DFT results

Sc2GeCl2 in R-3m / vdW-DF-C09 / DOS within ~0.2 eV of E$_{F}$ 0.264 states/eV per atom
B2 MnPd in #221 / OFR2 (remark: not the ground state) / DOS within ~0.2 eV of E$_{F}$ 0.523 states/eV per atom / spin polarization near the Fermi level -49.54 % / largest atomic spin magnetic moment 3.993 Bohr magnetons; vs experiment: MnPd (CuAuI type, P4/mmm): ordered moment 4.4 μB (for Mn, 298 K, neutron diffraction)
Se5 Ti1 in #63 / r²SCAN+D3(BJ) / longest Ti–neighbour distance in the first coordination sphere 2.651 Å
Co3 Mn4 Pt1 in #123 / LDA / average volume per atom 11.5 Å^3/atom